formula  space group  case  method  remark  result
Na3AgS2  #72  absolute temperature 300 K  r²SCAN  -  κL,a 1.9 W m⁻¹ K⁻¹; κph ∥ b 1.8 W m⁻¹ K⁻¹; LTC along the c-axis 1.8 W m⁻¹ K⁻¹
CsTmZnSe3  Cmcm  at 300 K  r²SCAN+rVV10  -  lattice contribution to the thermal conductivity 1.7 W m⁻¹ K⁻¹; isotope-pure lattice thermal conductivity (LTC) 1.7 W m⁻¹ K⁻¹; κph with boundary scattering for 100 nm grains 1.3 W m⁻¹ K⁻¹; lattice thermal diffusivity αL 1.2 mm²/s; isochoric heat capacity per unit volume 1.38 MJ/(m³ K); anharmonic phonon line width in % of frequency (heat-capacity-weighted average) 1.7
La2CuN2F2  #139  absolute temperature 600 K  r²SCAN  metallic, and in good metals electrons carry most of the heat; the lattice part leaves out scattering by electrons, so may be too high  κL,a 3.2 W m⁻¹ K⁻¹; κph ∥ b 3.2 W m⁻¹ K⁻¹; LTC along the c-axis 1.8 W m⁻¹ K⁻¹
Ba2Cu2ThSe5  C2/m  at 300 K  r²SCAN+rVV10  -  κL,a 1.5 W m⁻¹ K⁻¹; κph ∥ b 2.6 W m⁻¹ K⁻¹; LTC along the c-axis 1.5 W m⁻¹ K⁻¹
Cr2(PO4)I  #14  absolute temperature 300 K  r²SCAN+U  -  lattice contribution to the thermal conductivity 2.4 W m⁻¹ K⁻¹; isotope-pure lattice thermal conductivity (LTC) 2.4 W m⁻¹ K⁻¹; κph with boundary scattering for 100 nm grains 2.0 W m⁻¹ K⁻¹; lattice thermal diffusivity αL 1.2 mm²/s; isochoric heat capacity per unit volume 1.95 MJ/(m³ K); anharmonic phonon line width in % of frequency (heat-capacity-weighted average) 1.9
GeO (germanium(II) oxide)  #31  absolute temperature 300 K  r²SCAN+rVV10  -  lattice contribution to the thermal conductivity 13 W m⁻¹ K⁻¹; isotope-pure lattice thermal conductivity (LTC) 14 W m⁻¹ K⁻¹; κph with boundary scattering for 100 nm grains 8.0 W m⁻¹ K⁻¹; lattice thermal diffusivity αL 6.0 mm²/s; isochoric heat capacity per unit volume 2.23 MJ/(m³ K); anharmonic phonon line width in % of frequency (heat-capacity-weighted average) 2.0
HgGa4P4Se  #160  absolute temperature 600 K  r²SCAN  -  lattice contribution to the thermal conductivity 2.1 W m⁻¹ K⁻¹; isotope-pure lattice thermal conductivity (LTC) 2.1 W m⁻¹ K⁻¹; κph with boundary scattering for 100 nm grains 1.8 W m⁻¹ K⁻¹; lattice thermal diffusivity αL 1.1 mm²/s; isochoric heat capacity per unit volume 1.86 MJ/(m³ K); anharmonic phonon line width in % of frequency (heat-capacity-weighted average) 6.9
perovskite scandium chromite  -  absolute temperature 300 K  r²SCAN+U  -  κL,a 6.7 W m⁻¹ K⁻¹; κph ∥ b 5.7 W m⁻¹ K⁻¹; LTC along the c-axis 5.4 W m⁻¹ K⁻¹
Lu6RuO12  #148  absolute temperature 600 K  r²SCAN  metallic, and in good metals electrons carry most of the heat; the lattice part leaves out scattering by electrons, so may be too high  κL,a 1.6 W m⁻¹ K⁻¹; κph ∥ b 1.6 W m⁻¹ K⁻¹; LTC along the c-axis 1.8 W m⁻¹ K⁻¹
BaSnSi2O6  Cmcm  at 300 K  r²SCAN  -  lattice contribution to the thermal conductivity 3.5 W m⁻¹ K⁻¹; isotope-pure lattice thermal conductivity (LTC) 3.5 W m⁻¹ K⁻¹; κph with boundary scattering for 100 nm grains 2.6 W m⁻¹ K⁻¹; lattice thermal diffusivity αL 1.8 mm²/s; isochoric heat capacity per unit volume 1.93 MJ/(m³ K); anharmonic phonon line width in % of frequency (heat-capacity-weighted average) 3.0
CdSnAsP  #24  absolute temperature 600 K  r²SCAN+rVV10  -  κL,a 4.2 W m⁻¹ K⁻¹; κph ∥ b 4.7 W m⁻¹ K⁻¹; LTC along the c-axis 4.4 W m⁻¹ K⁻¹
HfZr2S6  #12  absolute temperature 300 K  r²SCAN+rVV10  -  lattice contribution to the thermal conductivity 7.8 W m⁻¹ K⁻¹; isotope-pure lattice thermal conductivity (LTC) 7.8 W m⁻¹ K⁻¹; κph with boundary scattering for 100 nm grains 4.0 W m⁻¹ K⁻¹; lattice thermal diffusivity αL 4.7 mm²/s; isochoric heat capacity per unit volume 1.65 MJ/(m³ K); anharmonic phonon line width in % of frequency (heat-capacity-weighted average) 3.9